Q: What does r²SCAN+U+rVV10 give for orthorhombic MnVO4 (Cmcm)?
A: The calculated smallest direct gap is 1.29 eV.

Q: What does Eliashberg theory (on r²SCAN's linear response, with PBEsol's spin-orbit correction) give for indium(III) antimonide-IV (Cmcm)?
A: The linear specific heat coefficient γ_el (r2SCAN, incl. any SOC correction) is 3.54 mJ/(mol K²), the r2SCAN superconducting critical temperature from the anisotropic Eliashberg equations with any spin–orbit coupling (SOC) correction applied is 4.0 K, the λ_ep is 0.93, the superconducting transition temperature from isotropic Eliashberg theory is 3.9 K, the relative width of the superconducting gap distribution on the Fermi surface in r2SCAN, with any spin-orbit coupling correction is 23 % and the intrinsic London penetration depth from r²SCAN, with any correction for spin-orbit coupling is 44 nm.
When InSb (like A5) is measured, the superconducting temperature is 4.8 K (metastable, quenched from 170 kbar into liquid nitrogen).

Task: estimate the r²SCAN result for tetragonal CuGa2AsTe2 (I-4m2).
Answer: rigidity modulus 33 GPa and E-modulus 83 GPa

Q: What does AMSET without the carriers' screening of phonons (r²SCAN's bands fitted to HSE06's, with spin-orbit coupling) give for AgZn2GaSe4 (I-42m)?
A: The relative contribution of polar optical phonons to hole scattering in the pure crystal at 600 K is 95 %, the AMSET p-type PF_best/PF_worst at 600 K and the optimal doping for the best axis is 1.0, the doping-optimised p-type AMSET power factor along the most favourable axis at 600 K is 11.0 μW/(cm K²), the p-type conductivity at p = 10¹⁹ cm⁻³ and 600 K (AMSET) is 18 S/cm and the hole mobility at p = 10¹⁹ cm⁻³ and 600 K (AMSET) is 11 cm2/V·s.

Q: What does r²SCAN+DMFT at 600 K with a fixed double counting give for hexagonal Co3Ga (P6_3/mmc)?
A: The relative change in ρ at one-tenth of the assumed scattering rate is 53 %.

Task: estimate the r²SCAN result for tetragonal Zr5AlSn2 (I4/mcm).
Answer: rigidity modulus 57 GPa and E-modulus 146 GPa

Task: estimate the Meep, on r²SCAN result for Ho2Ni2Cd3 (Cmmm).
Answer: photomask dense-line image contrast 93.8 % and best focus (BF) difference between two pitches on the photomask 17.1 nm

Q: What does r²SCAN give for V10Ge3Si3 (Fmm2)?
A: The volume is 13 Å³ per atom.